Calculated properties

PBE gives trigonal Co3Pd5Ni2 (space group P3m1, #156) (at 7.5 GPa) a relative change in volume ΔV/V0 of -3.742 %. PBE predicts that Fe2Co2N (space group P4/mmm) (at 5 GPa) has a relative change in volume ΔV/V0 of -2.294 %. PBEsol predicts that rhombohedral MgNiTi2O6 (space group R3, #146) (at 5 GPa) has a relative change in volume ΔV/V0 of -2.506 %. r²SCAN gives hexagonal Ba3SrH6N2Se12 (space group P-6, #174) (at 8 GPa) a relative change in volume ΔV/V0 of -17.86 %.